Sn2Ge2SeTe3 (Pm), -0.8% uniaxial strain along [010] by rev-vdW-DF2 (remark: doubtful: the gap is so narrow that the bands may be crossed or inverted) => calculated band gap 0.12 eV
hexagonal GeSb4Te7 by optB88-vdW => calculated band gap 0.28 eV [experimental value: GeSb4Te7 (amorphous): optical gap = 0.5 eV (film, optical transmission)]
CaCu2O3 (#59), under uniaxial strain of +1.5% in the [100] direction by LAK => calculated band gap 0.00 eV
V3GeN (Cmcm) by LDA => calculated band gap 0.00 eV
IrAg2CuAl4 (#156) by TPSS => calculated band gap 0.00 eV
MgDy2S3 (P-3m1) by PBEsol => calculated band gap 0.00 eV
BaZnO2 (P3121) by TM => calculated band gap 2.31 eV
fcc Ar (Fm-3m), at 2 GPa by B1WC => calculated band gap 10.49 eV [experimental value: Ar (fcc, Fm-3m) at ambient pressure: band gap = 14.15 eV]